Compound & Symmetry & Method & Average Au-site bond length (4 nearest neighbors) [angstrom] \\
\hline
AuAl$_{2}$S$_{3}$I & Cm, monoclinic & r2SCAN meta-GGA & 2.616 \\